When the Ti adatom on free-standing monolayer GeS (puckered) is calculated with HSE06, the charge state with the lowest formation energy at midgap E_F is 0.00 e, the most positive stable charge state is 2 e and the most negative stable charge state is 0.00 e.
When Al/F co-substituted rutile TiO2 (1 Ti-site Al and 1 O-site F per 8 f.u.) (lowest arrangement found, (110) film clamped to the lattice of MoO2, space group P1, the ideal rutile cell's axes a ≤ b) is calculated with r2SCAN+rVV10 (remark: not checked against measurements), the lattice constant a is 4.735 angstrom, the lattice parameter b is 4.738 angstrom, the c lattice parameter is 2.781 angstrom, the V_cell/Z is 31.18 Å³ and the max. cell-angle deviation from 90° is 1.8 deg.
We ran B3LYP-D4/C-PCM on the first transition state in the aqueous cleavage of the Si-O bond of Si(OH)3-OPO(OH)2 (a cluster model of phosphosilicate glass) by water (3 further explicit waters, in pure water, associative path; at this point: Si-O forms) and found that its Si-O bond distance (bond to the leaving group) is 1.698 angstrom, its imaginary-mode frequency ν_i (magnitude) is 101 1/cm, its bond-forming Si–O distance is 2.320 angstrom and its angle of the bond being formed to the leaving-group bond is 176 deg.
When gaseous Y(SH)3 (name: tris(sulfanyl)yttrium) is calculated with binary-encounter-Bethe (BEB) theory on Hartree-Fock orbitals with an ωB97M-V threshold (remark: not checked against measurements; Hartree-Fock's electronic state may differ from DFT's), the electron-impact ionisation rate coefficient for Maxwellian electrons at kT = 2 eV is 6.5e-16 m³/s, the electron-impact ionisation rate coefficient for Maxwellian electrons at kT = 3 eV is 5e-15 m³/s, the electron-impact ionisation rate coefficient for Maxwellian electrons at kT = 5 eV is 3e-14 m³/s and the electron-impact ionisation rate coefficient for Maxwellian electrons at kT = 10 eV is 1.4e-13 m³/s.
We ran HSE06 on La4RuCd [#216] (r2SCAN structure) and found that its resistivity–mean free path product, constant-λ approximation is 41.3 ×10⁻¹⁶ Ω m².
When Si(CH3)2(OH) adsorbed on the Mo(110) surface is calculated with RPBE//rev-vdW-DF2 (remark: the same calculation in rev-vdW-DF2 missed its lab check), the formation energy (gas-phase reference states: CH4, SiH4, H2O, H2) is -0.55 eV.
We ran scalar-relativistic r2SCAN on a neutral Al atom interacting with a neutral Sn atom in vacuum (lowest electronic state found, spin-unrestricted) (remark: the basis may hold a barely bound electron too tightly) and found that its ⟨S²⟩(R = 0.4 Å) is 0.75.
When an O atom (bonded to 4 Ga; 3.69 Å from the defect) at an O vacancy holding two H (charge +2; as one H on metal and a hydroxyl; the missing O was bonded to 3 Ga; nearest metals Ga at 1.8 Å, Ga at 1.8 Å, Ga at 2.6 Å, Ga at 3.1 Å and Ga at 3.5 Å) in amorphous Ga2O3 is calculated with HSE06 on r2SCAN geometries (remark: such values missed their lab check; a learned potential made the glass), the ¹⁷O quadrupole coupling C_Q (eQV_zz/h) is -4.25 MHz.
We ran ωB97M-V//ωB97X-D3(BJ) on the gas-phase dissociation BCl2(NMe3)⁻ (in loosely held pieces) → BCl(NMe3) + Cl⁻ (remark: not checked against measurements) and found that its D(0 K) is 0.93 eV.
We ran rev-vdW-DF2 on C in place of one Si atom in the top plane of the Si/Ti-terminated Ti5Si3(0001) surface (remark: this method missed its lab check on pure metals) and found that its substitution energy of C for Si (C referenced to gas-phase CH4 minus 2 H2, Si to solid Si) is 1.60 eV and its E_seg (vs. equivalent site 5.1 Å deep, negative when this site is preferred) is -1.24 eV.
When the 24 In atoms in amorphous InGaZnO4 generated with a cooling rate of 3 K/ps (defect-free, quenched sample 5) is calculated with r2SCAN (remark: not checked against measurements; a learned potential made the glass), the initial-state In 1s core-level shift (CLS) from the mean binding energy of all In sites, averaged over the 14 with 5 O nearest neighbours is 0.07 eV and the initial-state In 1s core-level shift (CLS) from the mean binding energy of all In sites, averaged over the 9 with 6 O nearest neighbours is -0.20 eV.
When an adlayer of Me-amd on Si-terminated CoSi2(111) (1.49 nm² cell, Me-amd: N,N'-dimethylacetamidinate) is calculated with rev-vdW-DF2 (remark: not checked against measurements; the surface itself rearranges; the thin slab's top layer has slid), the average formation energy per adsorbate at a coverage of 4.0 nm⁻², relative to gas-phase CH4, NH3 and H2 is 3.68 eV.
We ran r2SCAN with semicore states on an O atom (bonded to 1 In and 2 Ga at 1.85 to 2.14 Å) in amorphous indium gallium oxide with an atomic In:Ga ratio of 1:1 (defect-free, quenched sample 3) (remark: such values missed their lab check; a learned potential made the glass) and found that its ¹⁷O quadrupole coupling C_Q (eQV_zz/h) is 5.71 MHz.
When a neutral He atom interacting with a neutral Ca atom in vacuum (lowest electronic state found, relative to the separate atoms) is calculated with scalar-relativistic Hartree-Fock (remark: not checked against measurements), the interatomic potential energy U(r) at r = 2 Å is 0.926 eV, the interatomic potential energy U(r) at r = 2.2 Å is 0.667 eV, the interatomic potential energy U(r) at r = 2.4 Å is 0.502 eV, the interatomic potential energy U(r) at r = 2.6 Å is 0.380 eV, the interatomic potential energy U(r) at r = 2.8 Å is 0.284 eV and the interatomic potential energy U(r) at r = 3 Å is 0.209 eV.
We ran r2SCAN+rVV10 on rev-vdW-DF2 geometries on an ordered monolayer of the alkyne C8H6 (R-C≡CH → RCC* + ½ H2, R = phenyl) on pristine W(110) (4.04 molecules per nm², 2 per cell) (remark: this kind of calculation missed its lab check; such changes were mostly too negative) and found that its ΔΦ is -1.16 eV.
We ran r2SCAN+rVV10 on CO on the GaN(0001) surface with 3/4 ML OH and 1/4 ML H2O on the top Ga atoms (coverage 0.95 per nm², intact) (remark: the slab has an unscreened polarization field; the surface is metastable, as it has a lower form; at best metastable, as a reacted form is lower in r2SCAN+rVV10) and found that its q_ads (Bader, net) is 0.00 e and its vacuum level shift ΔE_vac due to adsorption is -0.02 eV.
When a Ru interstitial defect in α-quartz germanium oxide is calculated with DD-RSH-CAM, the nearest-neighbour distance d_NN of Ru (neighbour: O), charge +5 is 1.77 angstrom, the nearest-neighbour distance d_NN of Ru (neighbour: O), charge +4 is 1.80 angstrom, the nearest-neighbour distance d_NN of Ru (neighbour: O), charge +3 is 1.81 angstrom, the nearest-neighbour distance d_NN of Ru (neighbour: O), charge +2 is 2.01 angstrom and the nearest-neighbour distance d_NN of Ru (neighbour: O), charge 0 is 2.09 angstrom.
When a Ge atom (bonded to 2 Si at 2.40 to 2.43 Å and 2 Ge at 2.44 to 2.47 Å; 1.9 Å into the Si0.5Ge0.5 from the interface) in a stack of SiO2 on strain-relaxed Si0.5Ge0.5(001) is calculated with PBEsol ΔSCF on HSE06 geometries (remark: atoms' shifts narrowly missed their lab check; one small model of the interface; the alloy is an ordered stand-in), the ΔBE(Ge 2p) vs. the Si0.5Ge0.5 interior mean is 0.00 eV, the initial-state Ge 2p CLS (vs. Si0.5Ge0.5 interior average) is -0.06 eV and the screening contribution to the Ge 2p binding energy shift relative to the average in the Si0.5Ge0.5 interior is 0.06 eV.
We ran rev-vdW-DF2 on gaseous Rh4F20 in the saturated vapor over solid Rh4F20 (molecular crystal, space group P21/c, 2 formula units per primitive cell) (remark: this method missed its lab check on differences between like compounds; melting and decomposition are ignored; the crystal's vibrations may need more k-points; a free molecule has an imaginary mode; a free molecule's electronic state is unsure; this functional's sublimation energies depend on the pseudopotentials) and found that its mole fraction at T(P_vap = 1 Torr) is 1.
We ran PBE0-D3(BJ) on the gas-phase reaction Co(CO)2(NO)(thf) → Co(CO)(NO)(thf) + CO (thf: tetrahydrofuran) (remark: this method missed its lab check; the functionals disagree widely) and found that its bond dissociation enthalpy at 298 K is 115.7 kJ/mol and its reaction entropy ΔS_r (298 K, 1 bar) is 148 J/(mol K).
When pseudomorphic gold on ruthenium (0001) is calculated with RPBE (remark: the same calculation in r2SCAN+rVV10 missed its lab check on wetting), the per-atom energy of deposited monolayer 1 relative to the unstrained bulk metal (negative if the film wets the substrate) is -0.39 eV, the formation energy per atom of monolayer 2 relative to the unstrained bulk metal is 0.04 eV, the Δγ = (E_ML/sub − E_sub − N E_bulk)/A is -0.98 J/m^2, the monolayer binding energy per adatom, relative to atoms in vacuum, for the first ML (> 0 if bound) is 2.85 eV and the E_buried − E_overlayer per film atom, for the first monolayer under the top substrate layer is 1.44 eV.
When an ordered monolayer of the amine C18H39N (R-NH2 → RNH2*, R = octadecyl) on pristine Co(0001) (3.81 molecules per nm², 1 per cell) is calculated with rev-vdW-DF2 (remark: this kind of calculation missed its lab check; such tilts were far too large), the tail tilt angle θ from the surface normal is 52 deg.
When wurtzite ZnO alloyed with Mg at 50% of the cation sites ((0001) film at +3% biaxial strain, one quasi-random Zn24Mg24O48 cell, uniform polarization reversal through the layered hexagonal structure) is calculated with r2SCAN (remark: the same calculation in r2SCAN+rVV10 missed its lab check; real films switch at far lower fields), the intrinsic coercive field for forward switching, from the steepest slope of the energy path is 5.7 MV/cm and the ideal coercive field from the steepest point of the switching energy profile, backward is 5.8 MV/cm.
We ran HSE06-D3(BJ)//r2SCAN+rVV10 on the reaction AlCl3(CO)* + CO(g) → AlCl3(CO)2* at a top Al atom (originally bonded to 3 O) on bare amorphous Al2O3 surface (1.11 nm² cell) (remark: not checked against measurements; a state may be metastable; one patch of a glass that a learned potential made) and found that its ΔE of ligand uptake is -0.02 eV.
When a C atom (in C12H30HfN3; bonded to 2 H, N and C; one of 6 alike) of the adsorbed product of the step O-H* + Hf(NEt2)4 → O-Hf(NEt2)3* + HNEt2 on α-cristobalite SiO2(101) with 4.9 single silanols per nm² (coverage 0.61 per nm²) is calculated with r2SCAN+rVV10 (remark: the product may have lower forms), the shortest C-H bond distance is 1.09 angstrom, the d_max(C–H) is 1.10 angstrom, the C-N bond distance is 1.47 angstrom, the C-C bond distance is 1.52 angstrom and the vertical position with respect to the top non-H surface atom prior to adsorption is 1.2 angstrom.
When a freestanding (101)-oriented ZrO2 thin film 8 cation layers thick, cut from the ferroelectric orthorhombic Pca2_1 phase (polar axis c, with 2 × (F⁻ added on the positive face and O replaced by F on the negative face) per 37 Å² cell) is calculated with r2SCAN+rVV10 (remark: not checked against measurements), the effective CN in cation plane 7, counted from the surface toward which the polarization points is 6.4 and the effective CN in cation plane 8, counted from the surface toward which the polarization points is 5.1.
We ran PBEsol + Landauer transport on the [1-100] symmetric tilt grain boundary with boundary plane (22-49) in hcp Ru (remark: the same calculation in r2SCAN missed its lab check) and found that its AR is 0.694 fΩ m², its average probability of electron reflection is 54.9 % and its G/A (Landauer) is 0.7916 ×10¹⁵ S/m².
We ran PBE0-D3(BJ)//ωB97X-D3(BJ) on the gas-phase ion-pair formation e⁻ + GeH(NMe2)2 → Ge(NMe2)2⁺ + H⁻ + e⁻ (remark: not checked against measurements) and found that its thermodynamic threshold energy at 0 K is 7.96 eV.
When a Si dangling bond (backed by three O) with added H near the interface of SiO2 on Si(001) (3.1 Å into the amorphous SiO2 from interface 1) is calculated with HSE06 (remark: one site in one model; a lower structure may be missing; this method missed its lab check), the binding energy (positive if bound) relative to interstitial H 2.3 Å into the amorphous SiO2 (Fermi level at the VBM of Si) is 2.70 eV and the binding energy (positive if bound) relative to interstitial H 2.3 Å into the amorphous SiO2 (Fermi level at mid-gap of Si) is 3.52 eV.
When gaseous ZrI2 (name: zirconium diiodide) is calculated with ωB97M-V//ωB97X-D3(BJ) (remark: not checked against measurements; probably a little low, as the bonds to iodine come out too short), the vertical first electron affinity is 1.60 eV.
When a Ga atom (neighbours O at 1.85, 1.86, 1.87 and 1.88 Å; nearest metal Ga at 2.73 Å; 3.91 Å from the defect) at an O vacancy (charge +1; the missing O was bonded to 1 In and 2 Ga; nearest metals Ga at 1.5 Å, Ga at 2.5 Å, In at 2.6 Å, In at 3.4 Å and Ga at 3.6 Å) in amorphous indium gallium oxide with an atomic In:Ga ratio of 1:5 is calculated with LAK on r2SCAN geometries (remark: a learned potential made the glass; this form is never the stable one in HSE06), the s-projected atomic spin population (PAW sphere) is 0.005 electrons, the p spin population ρ_p inside the atom's PAW sphere is 0.004 electrons and the local d spin magnetization in the PAW sphere is 0.001 electrons.
We ran LAK on r2SCAN geometries on a Ga atom (bonded to 4 O; 2.91 Å from the defect) at an O vacancy holding one H (charge +1; as H on metal; the missing O was bonded to 2 In and 1 Zn; nearest metals In at 1.9 Å, Zn at 2.3 Å, In at 2.6 Å, Ga at 2.9 Å and Ga at 3.3 Å) in amorphous phase of In-Ga-Zn-O with 3:2:1 cation stoichiometry (remark: such values missed their lab check; a learned potential made the glass; includes a lasting rearrangement of the glass) and found that its nuclear quadrupole coupling constant C_Q of ⁷¹Ga is -18.0 MHz.